Simulation summary

MnO2, (100) film, about 9 Å thick, with S for the outermost O / DFT (LDA) / total magnetic moment per atom 0.97 μ_B/atom